Q: What does r²SCAN give for the C_O–Y_Hf center in ordered Hf0.5Zr0.5O2 in Pc (polar orthorhombic phase, Hf and Zr in alternate (001) planes, charge -1, at a 4-fold site of O, C1 symmetry, local vibrational mode: the only one, an asymmetric Zr-C-Hf stretch) (remark: its lab check passed, but had no case like this)?
A: The isotope shift of the harmonic wavenumber (¹³C in place of ¹²C at the defect's C) is -26.8 cm-1.

Task: estimate the r²SCAN result for the Ca_Ga–Si_Ga center in wurtzite GaN in P63mc (charge 0, C1 symmetry, local vibrational mode: the 4th highest of 9, mostly of atoms other than the defect's Si) (remark: may lie within the host's longitudinal optical band).
Answer: isotope shift of the harmonic wavenumber (³⁰Si in place of ²⁸Si at the defect's Si) -1.9 cm-1

Task: estimate the r²SCAN result for C on Si's site next to C on Si's site in 4H-SiC in P63mc (4H polytype, charge +1, C1 symmetry, local vibrational mode: the 4th highest of 5, in a phonon gap) (remark: its lab check passed, but had no case like this).
Answer: isotope shift of the harmonic wavenumber (¹³C in place of ¹²C at both of the defect's C) -3.6 cm-1